Calculated properties

At the r2SCAN level, Y diffusion in bulk hcp Ru (remark: this method missed its lab check) shows a migration barrier of the Y_Ru–V_Ru complex of 2.34 eV.